First-principles data

rhombohedral GeSiCSn [R3m], Bi substitutional on Sn, sublattice concentration 1/7 by r²SCAN (remark: doubtful: it includes the strain energy of another functional's geometry) → substitution energy 1.62 eV